PET-OMat-S+D3(BJ) (machine-learned potential) gives NaBeAs (P4/nmm) a bulk modulus B0 of 51 GPa. DFT (r2SCAN) predicts that K4Na2AsBi (P-6m2) has a conduction-band effective mass of 0.11 m_0. DFT (r2SCAN) predicts that YVB4 (P6/mmm) (remark: without LO-TO splitting) has a highest-frequency Γ mode without LO–TO splitting of 786 1/cm. DFT (r2SCAN) gives ScBiS3 (R3c) a lattice constant a of 6.830 angstrom, a c lattice constant of 17.82 angstrom, a theoretical density of 4.846 g/cc and a mean distance to the closest neighbouring atom of 2.600 angstrom. MACE-MPA-0 (machine-learned potential) gives Ca3Ga2O6 (I4/mmm) (remark: without LO-TO splitting) a highest-frequency Γ mode without LO–TO splitting of 666 1/cm. DD-PBE0 predicts that LiVF6 (Fm-3m) has a theoretical direct band gap of 8.008 eV. DFT (PBEsol) predicts that AuSnSb (P3m1) (remark: without LO-TO splitting) has a highest-frequency Γ mode without LO–TO splitting of 132 1/cm. TPSS gives BaTeS2 (P4mm) a theoretical band gap Eg of 0.00 eV. optB88-vdW gives PtCu2Al (Pmm2) a cell volume per atom of 13.5 Å³ per atom. MGGAC gives Ba2LaNbO6 (I4/m) a theoretical direct band gap of 3.901 eV. DFT (PBEsol) gives Ni2PtPd (P4/mmm) an elastic constant C12 of 186.4 GPa, an elastic constant C13 of 192.8 GPa, an elastic constant C33 of 285.3 GPa, an elastic constant C44 of 131.4 GPa, a largest local magnetic moment (spin contribution) of 0.741 μ_B and a νH of 0.323. PET-OMat-S (machine-learned potential) predicts that Ba2SiS2Se2 (P2_1/m) has a cell volume per atom of 29.9 Å³ per atom. PET-OMat-S (machine-learned potential) predicts that HfRuFeAl (F-43m) has a wavenumber of the lowest-lying optical phonon at the Brillouin zone centre (negative if imaginary) of 184.5 1/cm. DFT (PBEsol) gives Re5Ga (Cmmm) a bulk modulus B0 of 322 GPa. DFT (PBEsol) predicts that Mn2AlB2 MAB phase (uniaxial strain ε = -2% along [100]) (remark: without LO-TO splitting) has a highest-frequency Γ mode without LO–TO splitting of 943 1/cm. SG4 gives Al5Ga (Cmmm) a density of states within about 0.2 eV of the Fermi energy of 0.414 states/eV per atom. DFT (LDA) predicts that MnCoNi2Te8 (C2/m) (remark: not the ground state; doubtful: it includes the strain energy of another functional's geometry) has an E_form of -0.19 eV per atom. DFT (r2SCAN) gives MgZn3Ge4O12 (C2) a static dielectric constant of 10.1. r2SCAN+D3(BJ) predicts that ordered Hf0.5Ti0.5Se2 (P2/m) (biaxial ε∥ = +2%, (100) plane) has an energy relative to the unstrained structure of 8.145 meV atom⁻¹ and a ⟨σ∥⟩ (tension positive) of 2.717 GPa. PBEsol+SOC gives CsKNa2Te2 (P4mm) (+2.4% biaxial strain in the (110) plane) a theoretical direct band gap of 1.527 eV. DFT (r2SCAN) predicts that CsLiS (P4/nmm) has an E_form of -1.40 eV per atom. GW (G0W0 from r2SCAN) predicts that CdSiBr6 (R-3) has a theoretical band gap Eg of 2.85 eV. DFT (LDA) predicts that VInO2 (R-3m) (remark: doubtful) has an E_form of -1.99 eV per atom. DFT (PBEsol) predicts that Al2At3 (I4_1/amd) (using the Tl2At3 cell parameters) (remark: without LO-TO splitting) has a highest-frequency Γ mode without LO–TO splitting of 111 1/cm.